Sn2Si4CGe5 (P1, triclinic) (shear strain of +3% between the [001] and [010] directions) was studied in GFN1-xTB (tight binding), where its energy difference ΔE with respect to the unstrained lattice equals 2.197 meV per atom and its shearing stress equals 1.068 GPa.